r2SCAN+rVV10 gives a neutral Sn vacancy (site 2 of 2) in Si5GeSn4 (I-4m2) (30-atom cell, from the pure elements) (remark: doubtful: it includes the strain energy of another functional's geometry) an E_f of 2.33 eV. DFT (r2SCAN) predicts that the (001) surface of NbSn (Cmcm) (4.4 Å film) has a workfunction of 4.12 eV. hybrid DFT (HSE06) predicts that neutral interstitial nitrogen in WRu₂Ni (P4/mmm, tetragonal) (32-atom cell) has a density of states N(E) averaged over approximately E_F ± 0.4 eV of 0.442 states/eV per atom. DFT (r2SCAN) predicts that Sc₂CoSi₂ (C2/m, monoclinic) has a calculated bandgap energy of 0.00 eV.